Compound, Functional, Remark, 0 K thermochemical limit for the reaction [eV]
the gas-phase dissociative ionization e⁻ + Fe(CO)3(PF3) → Fe(CO)2(PF3)⁺ + CO + 2 e⁻, r2SCAN-D4//ωB97X-D3(BJ), not checked against measurements; a ground state's spin is unsure, 9.51
gas-phase ion-pair formation e⁻ + NbF4(OtBu) → NbF4⁻ + OtBu⁺ (rearranged) + e⁻, ωB97M-V//ωB97X-D3(BJ), not checked against measurements; far from the other functionals, 8.20